ωB97M-V//ωB97X-D3(BJ) gives the gas-phase abstraction SiH2Cl2 + GeH3 → SiH2Cl + GeH3Cl a Eckart tunneling factor at the highest transition state (100 °C) of 1, a Eckart tunneling factor at the highest transition state (200 °C) of 1, a Eckart tunneling factor at the highest transition state (300 °C) of 1 and a Eckart tunneling factor at the highest transition state (400 °C) of 1.
PBEsol on r2SCAN geometries gives calcium diffusion by exchange with a vacancy in TaN [P-6m2] (on Ta's site, paired with a vacancy of Ta) (remark: not checked against measurements; a structure wasn't relaxed in its final electronic state) a solute-vacancy binding energy (positive if they attract) of 0.85 eV.
DFT (r2SCAN) predicts that an O atom (bonded to 2 Ga and 1 Zn; 3.83 Å from the defect) at interstitial H (charge -1; as a hydroxyl; nearest metals Ga at 2.4 Å, Ga at 2.4 Å, Ga at 2.7 Å, Zn at 2.8 Å and Ga at 3.1 Å) in amorphous GaZnO_x (Ga/Zn = 2/1) (remark: not checked against measurements; a learned potential made the glass; metals trap two of the electrons; includes a lasting rearrangement of the glass; without the cell's charged background, about 0.2 eV higher per unit of positive charge; with the core hole its sign may differ) has an initial-state O 1s binding-energy shift (relative to its element's mean in the defect-free film) of -0.06 eV and an initial-state O 1s binding-energy shift (relative to the same atom without the defect) of -0.06 eV.
r2SCAN+rVV10 gives Ga,V co-doped antipolar orthorhombic Pbca ZrO2 with 3.12% Ga and 3.12% V on the cation sites (stress-free, one quasi-random Zr30GaVO64 cell) a volume per cation site of 33.29 Å³.
RPBE on r2SCAN geometries predicts that a chromium-on-aluminum substitution (CrAl) in Ti2AlN [P6_3/mmc] (remark: not checked against measurements) has a solution energy (against bulk Cr and bulk Al) of 1.55 eV.
RPBE//r2SCAN+rVV10 gives the etch step (*O)Si(OH)3 + H2O(g) → *OH + Si(OH)4(g) (H2O breaking the last Si-O back bond, with a neighbouring group of the surface as the proton's relay; once the site has reacted with 2 H2O) on a-Si2N2O with coverages of 1.7 nm⁻² for NH2, 3.4 nm⁻² for OH and 3.4 nm⁻² for NH (at the Si that starts bonded to O at 1.62, O at 1.62, O at 1.63 and O at 1.63 Å, whose 1.62 Å bond breaks, 1.18 nm² cell) (remark: not checked against measurements; one patch of a glass that a learned potential made; one site of one small amorphous model; the surface is metastable, as it has a lower form) an adsorption energy before reaction (negative if bound) of -0.01 eV and a reaction energy (from the separated reactants to the separated products, at the best site found) of 0.26 eV.
DFT (r2SCAN) gives a Ga atom (bonded to 4 O at 1.82 to 1.87 Å) (the higher in coupling of 2 such) in amorphous-phase Ga2O3 (defect-free, quenched sample 5) (remark: such values missed their lab check; a learned potential made the glass) a quadrupole coupling C_Q of ⁷¹Ga of 26.0 MHz and a field-gradient asymmetry η of 0.30.
transition-state theory on RPBE with r2SCAN+rVV10's prefactor gives a Ge monomer on Mg(0001) (remark: the same calculation in r2SCAN+rVV10 missed its lab check on barriers) a rate per path of hopping in the easiest direction (25 °C) of 7.7e+10 s⁻¹.
RPBE on PBEsol geometries predicts that P on Ag's site at the 1/2⟨110⟩ edge dislocation in Ag [Fm-3m] (Burgers vector 1/2⟨110⟩, line along ⟨112⟩, glide plane (111), one defect per 9.9 Å of line) (remark: the same calculation in r2SCAN missed its lab check) has a binding energy to the dislocation (positive if they attract) of 0.23 eV.
HSE06 (partly with r2SCAN force constants) + T-matrix and Boltzmann transport gives a copper-on-zinc substitution (CuZn) in ZnO (charge +1, 2 unpaired electrons, no free-carrier scattering, 1e20 defects/cm³, averaged over directions) (remark: the same calculation in r2SCAN missed its lab check on dopants that give free carriers; the defect's scattering is probably a little low; leaves out scattering by the defect's spin or reorientation; the change in the bonds probably reaches beyond the atoms calculated; from a small supercell, whose images affect the defect strongly) a lattice thermal conductivity at 300 K (free paths limited by boundaries to 20 nm) of 9.56 W/(m K), a lattice thermal conductivity at 300 K (free paths limited by boundaries to 100 nm) of 17.3 W/(m K) and a lattice thermal conductivity at 300 K (free paths limited by boundaries to 1000 nm) of 26.4 W/(m K).
HSE06-D3(BJ)//r2SCAN+rVV10 gives the reaction SiH4(g) + Cl* → SiH3* + HCl(g) (exchange with a surface group; the two bonds swap partners) at a surface Si atom on Cl-terminated Si(111) (1.15 nm² cell) (remark: its k-points omit Γ, so the gap may be too wide) a lowest unoccupied level of the slab (after the step, with any gaseous product gone, relative to vacuum) of -4.53 eV.
LAK ΔSCF on r2SCAN geometries gives an In atom (with a share of the trapped electrons; neighbours O at 2.12, 2.16, 2.24 and 2.29 Å; nearest metal In at 3.07 Å; 1.69 Å from the defect) at an O vacancy (charge 0; the missing O was bonded to 4 In; nearest metals In at 1.7 Å, In at 1.9 Å, In at 2.3 Å, In at 2.4 Å and Ga at 3.5 Å) in amorphous In-Ga oxide (In:Ga = 2:1) (remark: not checked against measurements; a learned potential made the glass; it may ionize in a larger cell) a core-level In 3d binding-energy shift (relative to its element's mean in the defect-free film) of -0.14 eV.
HSE06-D3(BJ)//r2SCAN+rVV10 with a ωB97M-V cluster correction gives the reaction O-WF5* + H2S → O-WF4(SH)* + HF (co-reactant's ligand exchange; following O-H* + WF6 → O-WF5* + HF; the grafted W is bonded to one O of the surface) on α-cristobalite SiO2(101) with 4.9 single silanols per nm² (1.63 nm² cell) (remark: r2SCAN+rVV10 missed its lab check on barriers; a higher saddle may lie on the way) an activation barrier (from the adsorbed state) of 1.23 eV, a transition-state energy (relative to the separated reactants) of 0.83 eV, a reverse barrier (from the adsorbed products) of 0.54 eV and an overall barrier (largest rise from any state to a later one, desorption included) of 1.23 eV.
harmonic transition-state theory on rev-vdW-DF2 gives the reaction Ru(acac)2(CO)2* + O* → Ru(acac)2(CO)* + CO2* on Ru(0001) precovered with 5.0 O per nm² (1.59 nm² cell, acac: acetylacetonate) (remark: this method missed its lab check on clean surfaces' barriers; the barrier may be too low, as DFT didn't follow the whole path; DFT didn't follow the whole path; may be too fast, as any rise to the separated fragments isn't counted) a log10 of the forward rate constant in s⁻¹ (200 °C, per site at unit coverages) of -3.6, a log10 of the forward rate constant in s⁻¹ (300 °C, per site at unit coverages) of -0.7 and a log10 of the forward rate constant in s⁻¹ (400 °C, per site at unit coverages) of 1.3.
r2SCAN-D4/SMD//B3LYP-D4 predicts that F⁻ attack on an AlF2(H2O)-OAl(OH)2(H2O) cluster representing Al2O3 with Al–O bond rupture in aqueous medium (3 further explicit waters, etchant at 1 mol/L, a path on which the metal first binds the new group) (remark: this method missed its lab check; the metal has fewer neighbors than in many solids, so may react far more easily than its film; the metal may hold too few waters; ωB97M-V's barriers on metals are below measured ones; forms with a further bridge, which can be much lower, were left out) has a Gibbs energy barrier at 25 °C (largest rise from the reactants or any minimum reached first) of 37.6 kJ/mol and a log10 of the Eyring rate per bond in s⁻¹ (25 °C, 1 mol/L of etchant) of 6.2.
r2SCAN-D4/SMD//B3LYP-D4 with 12 explicit outer waters gives the formation of [FeI(H2O)5]⁺ from [Fe(H2O)6]²⁺ and I⁻ in water with loss of H2O (remark: the same calculation in ωB97M-V/SMD missed its lab check; the method's mean absolute error on like measurements is 2.9 log units) a log10 of the binding constant at 25 °C of -0.8.
DFT (PBEsol) gives polar Pca2₁ HfO2 with cation-site fractions of 12.5% Y and 6.25% W (stress-free, one quasi-random Hf26Y4W2O64 cell, single domain, axis 1 the long one and 3 along the polarization as counted from fluorite) (remark: not checked against measurements) an elastic constant C11 of 321 GPa, an elastic constant C22 of 357 GPa, an elastic constant C33 of 357 GPa, an elastic constant C23 of 119 GPa, an elastic constant C13 of 99 GPa and an elastic constant C12 of 124 GPa.
DFT (LDA) gives O-substituted wurtzite Al0.75Sc0.25N (anion-site fraction 6.25%) with compensating cation vacancies (cation-site fraction 2.08%) ((0001) film at +3% biaxial strain, one quasi-random Al35Sc12N45O3 cell, uniform polarization reversal through the layered hexagonal structure) (remark: not checked against measurements) a switching barrier of 68.0 meV per formula unit and an energy of the reversed state relative to the start, with the dopants left in place of 7.0 meV per formula unit.
ωB97X-D3(BJ) gives gaseous Zr(NMe2)3(OSiH3)⁺ (doublet, cation of: tris(dimethylamido)(siloxo)zirconium) a highest Hirshfeld spin population on one dimethylamido ligand of 0.92 and a Hirshfeld spin population on the siloxo ligand of 0.00.
rev-vdW-DF2 predicts that gaseous Zn2(C7H14NS2)4 (C7H14NS2 has SMILES CCCCN(CC)C(=S)[S-]) (from the crystal with space group Pbca, 4 formula units per primitive cell, an ordered model of a disordered crystal) has a dipole moment of 0.41 D and a mean Zn-S bond length of 2.380 Å.
r2SCAN+rVV10 predicts that one Ar atom in amorphous Y2Si2O7 (at one cell's bottleneck, in a ring of 3 Y, 3 Si and 6 O atoms, centred 1.81 Å from the nearest atom of the undisturbed glass, closest contact Ar to O 2.54 Å) (remark: not checked against measurements; a learned potential made the glass; bonds of the glass change) has a barrier to permeation (highest point of the easiest path through the glass, relative to the free gas) of 3.99 eV, a barrier to diffusion (highest point of the easiest path through the glass, relative to the lowest site) of 3.71 eV and a zero-point correction to the barrier to permeation of 0.03 eV.
harmonic transition-state theory on r2SCAN+rVV10//rev-vdW-DF2 gives the reaction Ir(cod)(Cp)* → Ir(cyclo[CCHCHCHCH])(cod)* + H* on Ir(111) precovered with 7.4 O per nm² (1.61 nm² cell, cod: 1,5-cyclooctadiene) (remark: the same calculation in rev-vdW-DF2 missed its lab check on clean surfaces' barriers; the barrier may be too high, as the path starts above the reactants' lowest state; may be too fast, as any rise to the separated fragments isn't counted) a log10 of the forward rate constant in s⁻¹ (200 °C) of 6.2, a log10 of the forward rate constant in s⁻¹ (300 °C) of 7.4 and a log10 of the forward rate constant in s⁻¹ (400 °C) of 8.3.
r2SCAN+rVV10 predicts that an unsupported 6-cation-layer Hf0.5Zr0.5O2 (111) slab cleaved from the monoclinic P21/c phase (Hf and Zr in alternate planes, bare, doped with 2 N for O and 1 O vacancy per 49 Å² cell, dopants in the second cation layer) (remark: not checked against measurements; includes a lasting rearrangement of the host) has a mean change on doping in the bond vectors of cation layer 1 (counted from the face near the dopants) of 0.68 Å, a mean change on doping in the bond vectors of cation layer 2 (counted from the face near the dopants) of 0.25 Å, a mean change on doping in the bond vectors of cation layer 3 (counted from the face near the dopants) of 0.06 Å, a mean change on doping in the bond vectors of cation layer 4 (counted from the face near the dopants) of 0.02 Å, a mean change on doping in the bond vectors of cation layer 5 (counted from the face near the dopants) of 0.01 Å and a mean change on doping in the bond vectors of cation layer 6 (counted from the face near the dopants) of 0.00 Å.
optB88-vdW//rev-vdW-DF2 predicts that the reaction CCHCHCC* → CHCHC* + C2* on Al-terminated D023-ZrAl3(110) (remark: the same calculation in rev-vdW-DF2 missed its lab check) has an activation barrier from the adsorbed reactant of 1.50 eV.